First-principles data

At the r²SCAN+D3(BJ) level, the (110) surface of Zr2Al3 (P4/m) (4.7 Å film) shows an electronic density of states near the Fermi level (within about 0.2 eV) of 0.980 states/eV per atom.

According to OFR2, tetragonal CrFe₂Rh (No. 139) (remark: doubtful) has an electronic density of states near the Fermi level (within about 0.2 eV) of 1.009 states/eV per atom, a ⟨vF⟩ of 3.047 10⁵ m/s, a spin polarization P close to the Fermi level of -28.57 % and a largest on-site spin moment of 2.440 μB.

According to HSE06, a (100)-oriented surface of monoclinic Co₅Pt₂ (No. 12) (8.0 Å film) has an electronic density of states near the Fermi level (within about 0.2 eV) of 0.238 states/eV per atom and a largest on-site spin moment of 2.322 μB.

At the PBEsol level, tetragonal LaPtAuAl₂ (No. 129) shows an electronic density of states near the Fermi level (within about 0.2 eV) of 0.642 states/eV per atom, a G_VRH of 27.45 GPa, an isotropic Young's modulus in the Voigt–Reuss–Hill (VRH) scheme of 76.35 GPa, an elastic stiffness coefficient c11 of 160.1 GPa, an elastic stiffness coefficient c12 of 77.48 GPa and an elastic stiffness coefficient c13 of 103.8 GPa.

At the r2SCAN level, the (110) surface of TiFeCoSn (F-43m) (8.5 Å film) (remark: doubtful) shows an electronic density of states near the Fermi level (within about 0.2 eV) of 0.584 states/eV per atom, a spin polarization P close to the Fermi level of -3.62 % and a largest on-site spin moment of 2.931 μB.

According to HSE06, a (010)-oriented surface of orthorhombic TiMo (No. 59) (6.7 Å film) has an electronic density of states near the Fermi level (within about 0.2 eV) of 0.829 states/eV per atom.

At the HSE06 level, tetragonal Pd₃Ni (No. 139) (remark: doubtful: the run may have ended in a false, metastable or unconverged electronic or spin state) shows an electronic density of states near the Fermi level (within about 0.2 eV) of 0.594 states/eV per atom, a spin polarization P close to the Fermi level of -72.99 % and a largest on-site spin moment of 1.369 μB.

According to PBEsol, tetragonal Mg₂LaPt₂ (No. 139) has an electronic density of states near the Fermi level (within about 0.2 eV) of 0.445 states/eV per atom.